DFT results

Task: estimate the PET-OMat-S (machine-learned potential) result for Ta5Ag3 (space group C2/m).
Answer: lowest optical phonon frequency at Γ (imaginary shown as negative) -27.17 cm⁻¹

Task: estimate the PBEsol result for NpN (space group P6_3mc).
Answer: lowest optical phonon frequency at Γ (imaginary shown as negative) 45.36 cm⁻¹

Task: estimate the PBEsol result for Ag13In3 (space group Amm2).
Answer: lowest optical phonon frequency at Γ (imaginary shown as negative) 55.66 cm⁻¹

Task: estimate the SevenNet-0 (machine-learned potential) result for CaRhF6 (space group R-3m).
Answer: lowest optical phonon frequency at Γ (imaginary shown as negative) -91.65 cm⁻¹

Q: What does r²SCAN give for CaF2-type NiSi2?
A: The lowest optical phonon frequency at Γ (imaginary shown as negative) is 317.9 cm⁻¹.

Task: estimate the PET-OMat-S+D3(BJ) (machine-learned potential) result for InSeBr (space group P2_1/m).
Answer: lowest optical phonon frequency at Γ (imaginary shown as negative) 43.63 cm⁻¹

Q: What does MACE-MPA-0 (machine-learned potential) give for Co4CuNiAl2 (space group Cmmm)?
A: The lowest optical phonon frequency at Γ (imaginary shown as negative) is 53.17 cm⁻¹.

Task: estimate the PBEsol result for NaAc2RuSe6 (space group Fm-3m) (remark: not the ground state).
Answer: lowest optical phonon frequency at Γ (imaginary shown as negative) -80.03 cm⁻¹

Q: What does SevenNet-0 (machine-learned potential) give for Nb2Co3Cu (space group R-3m)?
A: The lowest optical phonon frequency at Γ (imaginary shown as negative) is 33.48 cm⁻¹.

Q: What does PBEsol give for UV2 (space group Fd-3m) (ε_[001] = +4.5%, uniaxial)?
A: The lowest optical phonon frequency at Γ (imaginary shown as negative) is 79.61 cm⁻¹.

Task: estimate the SevenNet-0 (machine-learned potential) result for Fe4Co3 (space group I4/mmm).
Answer: lowest optical phonon frequency at Γ (imaginary shown as negative) 92.52 cm⁻¹

Task: estimate the r²SCAN result for Lu3O (space group P63/mcm).
Answer: lowest optical phonon frequency at Γ (imaginary shown as negative) 84.79 cm⁻¹

Q: What does PET-OMat-S (machine-learned potential) give for Pd4In3Sn2 (space group C2/m)?
A: The lowest optical phonon frequency at Γ (imaginary shown as negative) is 34.43 cm⁻¹.

Q: What does PET-MAD-S 1.6+D3(BJ) (machine-learned potential) give for C4H4N8 (space group P2_1/c) (at p = 6 GPa)?
A: The lowest optical phonon frequency at Γ (imaginary shown as negative) is 61.86 cm⁻¹.

Q: What does MACE-MPA-0 (machine-learned potential) give for Eu2In6Cd (space group P-3m1)?
A: The lowest optical phonon frequency at Γ (imaginary shown as negative) is 25.67 cm⁻¹.

Q: What does PBEsol give for MgNi2O3 (space group Cmmm)?
A: The lowest optical phonon frequency at Γ (imaginary shown as negative) is -227.7 cm⁻¹.

Q: What does HSE06 give for Sc5PdGa4 (space group P4/mmm)?
A: The lowest optical phonon frequency at Γ (imaginary shown as negative) is 67.36 cm⁻¹.

Task: estimate the PBEsol result for Ga4GeSb2Se (space group I-42m).
Answer: lowest optical phonon frequency at Γ (imaginary shown as negative) 54.65 cm⁻¹

Task: estimate the PET-OMat-S (machine-learned potential) result for Ta2TiSi3C6 (space group P3m1).
Answer: lowest optical phonon frequency at Γ (imaginary shown as negative) 46.09 cm⁻¹

Task: estimate the r²SCAN result for V3PtN (space group Pm-3m).
Answer: lowest optical phonon frequency at Γ (imaginary shown as negative) 149.5 cm⁻¹

Q: What does PET-OMat-S (machine-learned potential) give for Ir7RhNi2 (space group P3m1)?
A: The lowest optical phonon frequency at Γ (imaginary shown as negative) is 28.62 cm⁻¹.

Task: estimate the MACE-MPA-0 (machine-learned potential) result for Pt3Ni3Ge4 (space group Cm).
Answer: lowest optical phonon frequency at Γ (imaginary shown as negative) 53.10 cm⁻¹

Task: estimate the SevenNet-l3i5 (machine-learned potential) result for Y2Ni5Si2 (space group P4/mmm).
Answer: lowest optical phonon frequency at Γ (imaginary shown as negative) 71.36 cm⁻¹

Task: estimate the PET-MAD-S 1.6 (machine-learned potential) result for Cs2Sc2Bi2S (space group I4/mmm).
Answer: lowest optical phonon frequency at Γ (imaginary shown as negative) 43.63 cm⁻¹

Task: estimate the SevenNet-0 (machine-learned potential) result for Pb2GeO4 (space group P2_1/c).
Answer: lowest optical phonon frequency at Γ (imaginary shown as negative) 25.67 cm⁻¹

Task: estimate the HSE06 result for IrPt4Al5 (space group P4/mmm).
Answer: lowest optical phonon frequency at Γ (imaginary shown as negative) 41.65 cm⁻¹

Q: What does PET-OMat-S (machine-learned potential) give for Ca3MgZn2N2P2 (space group Pm)?
A: The lowest optical phonon frequency at Γ (imaginary shown as negative) is 65.95 cm⁻¹.

Q: What does PET-OMat-S (machine-learned potential) give for Cr8N (space group P4_2/mnm)?
A: The lowest optical phonon frequency at Γ (imaginary shown as negative) is 115.4 cm⁻¹.

Task: estimate the MACE-MPA-0 (machine-learned potential) result for Y4Hf3Ti3O18 (space group Cm).
Answer: lowest optical phonon frequency at Γ (imaginary shown as negative) -161.0 cm⁻¹

Q: What does SevenNet-l3i5 (machine-learned potential) give for RhCo4NiGa2 (space group R-3m)?
A: The lowest optical phonon frequency at Γ (imaginary shown as negative) is 64.56 cm⁻¹.

Q: What does SevenNet-0 (machine-learned potential) give for K2O (space group R-3m)?
A: The lowest optical phonon frequency at Γ (imaginary shown as negative) is 48.92 cm⁻¹.

Q: What does rVV10 give for CO2 (space group Pbcn) (at p = 1.5 GPa)?
A: The lowest optical phonon frequency at Γ (imaginary shown as negative) is -32.02 cm⁻¹.